Calculated properties

Calculations on monoclinic Ca2Sb2O5 [P2_1/m] with DFT-HSE06 yield a volume of 17.2 A^3/atom.
Calculations on a neutral vacant N site (Va(N)) in hexagonal Ta5Si3N [P6_3/mcm] with r²SCAN with the RPA's correction yield a RPA-corrected nitrogen vacancy formation energy of 1.69 eV.
Calculations on monoclinic YSb3Se6 [P2_1/m] with DFT-r2SCAN yield a volume of 28.8 A^3/atom.
Calculations on CuPd(CN)4 [Cmcm] with r²SCAN+rVV10 yield a magnetization M of 0.00 Bohr magnetons per atom.